Simulation summary

## AuGaAl in P4_2/mmc, no. 131
r²SCAN results
volume: 18.3 Å³/atom

## NbSeCl3 in P2/c, no. 13
r²SCAN+rVV10 shifted to the HSE06 gap results
refractive index at long wavelengths: 2.34
electronic permittivity: 5.49
refractive index at 589 nm: 2.59
birefringence at long wavelengths: 0.301
birefringence at 589 nm: 0.468
onset of direct absorption at 1 per μm: 2.17 eV

## Tl2Cd3Cl8 in C2/m, no. 12
r²SCAN with spin–orbit coupling results
r2SCAN gap with the coupling: 3.84 eV

## KCuZrF7 in Cmcm, no. 63
r²SCAN results
electron mass (along c): 3.5 m_e